{"compound": "YTaN2O", "space_group": "Pmc21", "system": "on the lattice of LaTaN2O", "method": "r²SCAN", "mean distance to the nearest neighbour [Å]": 2.050, "mean distance from the Y site to its 6 nearest neighbours [Å]": 2.503}
{"compound": "trigonal CaMg2P2", "space_group": "#164", "system": "under uniaxial strain of -3.6% in the [0001] direction, other dimensions fixed", "method": "r²SCAN", "mean distance to the nearest neighbour [Å]": 2.636, "shortest distance from Ca to its first shell of neighbours [Å]": 2.964, "longest distance from Ca to its first shell of neighbours [Å]": 2.964}
{"compound": "triclinic Ag4Pb2S2Te3Se", "space_group": "#1", "system": "with the lattice vectors of Ag4Sn2S2Te3Se", "method": "GGA-PBEsol", "mean distance to the nearest neighbour [Å]": 2.590, "mean distance from the Pb site to its 4 nearest neighbours [Å]": 2.999}
{"compound": "trigonal W3MoS5Se3", "space_group": "#156", "system": "under uniaxial strain of +1.6% in the [11-20] direction, other dimensions fixed", "method": "r²SCAN+D3(BJ)", "mean distance to the nearest neighbour [Å]": 2.435, "shortest distance from Mo to its first shell of neighbours [Å]": 2.410, "longest distance from Mo to its first shell of neighbours [Å]": 2.423}
{"compound": "trigonal CsK2I3", "space_group": "#164", "system": "with the lattice vectors of RbK2I3", "method": "r²SCAN", "mean distance to the nearest neighbour [Å]": 3.556, "mean distance from the Cs site to its 6 nearest neighbours [Å]": 3.782}
{"compound": "rhombohedral Hf2CS", "space_group": "#166", "system": "with the lattice vectors of Hf2CSe", "method": "r²SCAN", "mean distance to the nearest neighbour [Å]": 2.433, "mean distance from the S site to its 6 nearest neighbours [Å]": 2.775}
{"compound": "Pd2Si3", "space_group": "P63/mmc", "system": "on the lattice of Ni2Si3", "method": "r²SCAN", "mean distance to the nearest neighbour [Å]": 2.295, "mean distance from the Pd site to its 8 nearest neighbours [Å]": 2.353}
{"compound": "cubic Cu2O", "space_group": "#224", "system": "under uniaxial strain of +3% in the [110] direction, other dimensions fixed", "method": "r²SCAN", "mean distance to the nearest neighbour [Å]": 1.857, "shortest distance from Cu to its first shell of neighbours [Å]": 1.855, "longest distance from Cu to its first shell of neighbours [Å]": 1.860}
{"compound": "YInSc2Ga2N6", "space_group": "Cm", "system": "on the lattice of YInSc2Al2N6", "method": "r²SCAN", "mean distance to the nearest neighbour [Å]": 2.150, "mean distance from the Ga site to its 6 nearest neighbours [Å]": 2.173}
{"compound": "rhombohedral In4AlN5", "space_group": "#160", "system": "under uniaxial strain of -4.5% in the [1-100] direction, other dimensions fixed", "method": "r²SCAN", "mean distance to the nearest neighbour [Å]": 2.041, "shortest distance from N to its first shell of neighbours [Å]": 1.843, "longest distance from N to its first shell of neighbours [Å]": 2.165}
{"compound": "tetragonal Na2SrSbF", "space_group": "#123", "system": "with the lattice vectors of Na2SrBiF", "method": "HSE", "mean distance to the nearest neighbour [Å]": 2.665, "mean distance from the Sb site to its 12 nearest neighbours [Å]": 3.509}
{"compound": "monoclinic Ge2TeSe6", "space_group": "#12", "system": "with the lattice vectors of Sn2TeSe6", "method": "r²SCAN+rVV10", "mean distance to the nearest neighbour [Å]": 2.614, "mean distance from the Ge site to its 6 nearest neighbours [Å]": 2.620}
{"compound": "tetragonal Cd2PbS2Te", "space_group": "#119", "system": "with the lattice vectors of Cd2HgS2Te", "method": "HSE", "mean distance to the nearest neighbour [Å]": 2.580, "mean distance from the Pb site to its 4 nearest neighbours [Å]": 2.747}
{"compound": "cubic NbNiCuIn", "space_group": "#216", "system": "with the lattice vectors of HfNiCuIn", "method": "r²SCAN", "mean distance to the nearest neighbour [Å]": 2.721, "mean distance from the Nb site to its 8 nearest neighbours [Å]": 2.721}
{"compound": "rhombohedral Sn7STe6", "space_group": "#166", "system": "with the lattice vectors of Pb7STe6", "method": "r²SCAN", "mean distance to the nearest neighbour [Å]": 3.211, "mean distance from the Sn site to its 6 nearest neighbours [Å]": 3.228}
{"compound": "cubic Li3PSe4", "space_group": "#215", "system": "with the lattice vectors of Li3PS4", "method": "r²SCAN", "mean distance to the nearest neighbour [Å]": 2.315, "mean distance from the Se site to its first shell of neighbours [Å]": 2.214}